Computed values

Calculations on Mg2Hf4CN in P-3m1 with DFT (r2SCAN) yield an Im ε_inter at ħω = 3 eV of 9.9 and an Im ε_inter at ħω = 5 eV of 7.7. Calculations on C13H8F2O in C2/c with r2SCAN+rVV10 shifted to the HSE06 gap yield a RI (long-wavelength limit) of 1.79, an ε_∞ of 3.19, a refractive index at 589 nm of 1.84, a Δn(λ → ∞) of 0.411, a birefringence at 589 nm of 0.473 and a V_d of 19.